Calculated properties

Co4Ga intermetallic (I4/m), -1.2% equibiaxial strain in (001) | DFT-r2SCAN (remark: doubtful) | orbital contribution to the magnetic moment of the most magnetic element 0.065 Bohr magnetons | strain energy per atom 1.790 meV/atom | ⟨σ_∥⟩ (tension positive) -2.508 GPa
Ni6Pd2Sn3Sb (nickel palladium tin antimonide) (Pmm2), uniaxially strained by +0.5% along [001] | DFT-HSE06 | density of states within about 0.4 eV of the Fermi energy 0.434 states/eV per atom | strain energy per atom 0.207 meV/atom | uniaxial tensile stress (negative in compression) 0.653 GPa